Simulation summary

| compound | symmetry | theory | remark | result |
|---|---|---|---|---|
| RaTaAsO₅ | No. 62 | r2SCAN | - | mean surface energy of the equilibrium shape 0.50 J/m²; share of the equilibrium shape on its main form of face 51 %; flatness of the equilibrium shape 2.26; elongation of the equilibrium shape 1.08; sphericity of the equilibrium shape 0.81; formation energy of a 5 nm particle -2.524 eV per atom |
| Ca₆MoH₁₂ | No. 148 | r²SCAN+rVV10 | - | largest atomic moment 0.03 μB; magnetisation 0.05 T; size of the spin polarisation at Fermi level 69 %; lead of parallel spins over the best other order 73.5 meV per magnetic atom |
| Al(OH)₂Cl·2H₂O | No. 15 | r²SCAN+rVV10 | - | net moment 0.00 μB/atom |
| ReO₃Br | No. 31 | HSE06 | - | calculated least direct gap 2.09 eV |
| KHo₂Al₇C₇ | No. 187 | r2SCAN | - | energy of formation -0.35 eV/atom |
| ThIrSi₃ (100) | No. 107 | r2SCAN | - | surface energy 1.38 J/m2 |
| AcPt₂Si₂ (101) | No. 129 | r2SCAN | - | work function 2.84 eV |
| perovskite SmRhO₃ | - | HSE06 | 4f levels left out | calculated band gap 2.40 eV |